Calculated properties

Q: What does DFT-r2SCAN give for BaPd4Si2 in P42/mnm?
A: The nearest neighbours (Pd–Si) is 2.46 Å and the nearest neighbours (Ba–Si) is 3.14 Å.

Task: estimate the r2SCAN+rVV10 result for Sr4La2Sb3O2 in I4/mmm.
Answer: nearest neighbours (La–O) 2.31 Å, nearest neighbours (Sr–O) 2.53 Å, nearest neighbours (Sr–Sb) 3.31 Å and nearest neighbours (La–Sb) 3.36 Å